Calculations on Y3O4At (space group P4/mmm) (constrained to the La3O4At lattice) with HSE yield a computed direct gap E_g,dir of 2.894 eV and a median of the energy distribution of optical transitions of 8.078 eV.